| Crystal | Theory | Remark | Result |
|---|---|---|---|
| the gas-phase dissociative ionization e⁻ + SiHFCl2 → SiHFCl + Cl⁺ + 2 e⁻ | r²SCAN-D4//ωB97X-D3(BJ) | not checked against measurements | thermodynamic energy threshold E_thr at 0 K 17.79 eV |
| the gas-phase dissociation InH3 → InH2 + H | r²SCAN-D4//ωB97X-D3(BJ) | not checked against measurements | bond dissociation energy at 0 K 2.92 eV |